## Fe2Co3Ni3 (P4mm), -2.25% uniaxial strain along [110]
PET-OMat-S (machine-learned potential) results
atomic volume: 10.9 Å^3/atom